First-principles data

Task: estimate the hybrid DFT (HSE06) result for Cu2Bi2HfO4SeS (Cmcm, #63) (remark: doubtful: it includes the strain energy of another functional's geometry).
Answer: energy of mixing from Cu2Bi2HfO4Se2 and Cu2Bi2HfO4S2 in the I4/mmm structure 2.759 meV/atom